[r2SCAN+rVV10] O dangling bond (backed by one Si) near the interface of amorphous SiO2 on monolayer MoS2, 1.6 Å into the amorphous SiO2 from interface 1, total charge 0, reaction: O-H + H′2 → O-H′ + HH′ (remark: one path at one site in one model; the same calculation in HSE06 missed its lab check): initial state (IS) energy with the noninteracting neutral passivated defect and H2 gas molecule as the reference = -0.11 eV, transition-state energy relative to the isolated neutral passivated site and gas-phase H2 = 1.87 eV, relative energy of the final state (zero = neutral passivated site alone + H2 gas) = -0.11 eV
[HISS] O dangling bond (backed by one Si) near the interface of SiO2 on Si(110), 5.7 Å into the amorphous SiO2 from interface 1, total charge 0, reaction: O-H + H′2 → O-H′ + HH′ (remark: one path at one site in one model; the same calculation in HSE06 missed its lab check): initial state (IS) energy with the noninteracting neutral passivated defect and H2 gas molecule as the reference = 0.06 eV, transition-state energy relative to the isolated neutral passivated site and gas-phase H2 = 3.06 eV, relative energy of the final state (zero = neutral passivated site alone + H2 gas) = 0.06 eV
[HISS] a Ge dangling bond (backed by two O and one Ge) near the interface of GeO2 on Ge(001) (model 2), 1.1 Å into the amorphous GeO2 from interface 1, total charge 0, reaction: Ge-H + H′2 → Ge-H′ + HH′ (remark: one path at one site in one model; not checked against measurements): initial state (IS) energy with the noninteracting neutral passivated defect and H2 gas molecule as the reference = 0.11 eV, transition-state energy relative to the isolated neutral passivated site and gas-phase H2 = 3.08 eV, relative energy of the final state (zero = neutral passivated site alone + H2 gas) = 0.55 eV